First-principles data

BGaInN4Sc in P2/m, monoclinic by PET-OMat-S (machine-learned potential) → lowest optical phonon at the zone centre (negative if imaginary) 42.86 cm⁻¹
Co2NiSn6 in P-3m1, trigonal by PET-OMat-S (machine-learned potential) → lowest optical phonon at the zone centre (negative if imaginary) 58.31 cm⁻¹
AgHO6V2 in R3, rhombohedral by PET-MAD-S 1.6 (machine-learned potential) → lowest optical phonon at the zone centre (negative if imaginary) -1498 cm⁻¹
MoSeTe in P-6m2, hexagonal, +1.5% strain applied along the [1-100] axis by PBE+D3(BJ) → lowest optical phonon at the zone centre (negative if imaginary) 30.66 cm⁻¹
NbP in I41md, tetragonal, -3% strain along [110], no Poisson relaxation by WC → lowest optical phonon at the zone centre (negative if imaginary) 189.2 cm⁻¹
Ba2HgIn2O6 in R-3m, rhombohedral by MACE-MPA-0 (machine-learned potential) → lowest optical phonon at the zone centre (negative if imaginary) -138.4 cm⁻¹
Pb4S2SeTe in Pmm2, orthorhombic by rev-vdW-DF2 → lowest optical phonon at the zone centre (negative if imaginary) -54.55 cm⁻¹
MoS2, nanosheet, uniaxially strained in-plane by -1.6%, normal to a shortest lattice vector by REBO (force field) → lowest optical phonon at the zone centre (negative if imaginary) 282.2 cm⁻¹
Si2Th3 in P4/mbm, tetragonal, (100) in-plane biaxial strain of +2%, no out-of-plane cell relaxation by SevenNet-l3i5 (machine-learned potential) → lowest optical phonon at the zone centre (negative if imaginary) 55.22 cm⁻¹
Sc2SeTe2 in I-4m2, tetragonal by GGA-PBE → lowest optical phonon at the zone centre (negative if imaginary) -38.74 cm⁻¹
N2TiZr in P4/mmm, tetragonal by GGA-PBEsol → lowest optical phonon at the zone centre (negative if imaginary) 225.2 cm⁻¹
O3PbTi in R32, rhombohedral, in the PbSnO3 lattice by GGA-PBE → lowest optical phonon at the zone centre (negative if imaginary) -174.0 cm⁻¹